PbCdTe2 (#31)
functional: DFT (PBEsol)
remark: doubtful: it includes the strain energy of another functional's geometry
formation energy: -0.26 eV/atom

WMoP2Cl2 (P-6m2)
functional: DFT-LDA
remark: doubtful: it includes the strain energy of another functional's geometry
formation energy: -0.30 eV/atom

HfTi3TaN5 (#160)
functional: DFT (PBEsol)
formation energy: -1.78 eV/atom

Ba3Ti2SnO9 (#8)
functional: DFT (PBE)
formation energy: -2.82 eV/atom

B6N5As (#189)
functional: DFT-LDA
formation energy: -0.90 eV/atom

VCo2 (#164)
functional: DFT (PBEsol)
formation energy: 0.04 eV/atom

HfWC (#156)
functional: PET-OMAD-S (machine-learned potential)
formation energy: -0.46 eV/atom

In7N2P3As2 (Imm2)
functional: PET-OMat-S (machine-learned potential)
formation energy: -0.04 eV/atom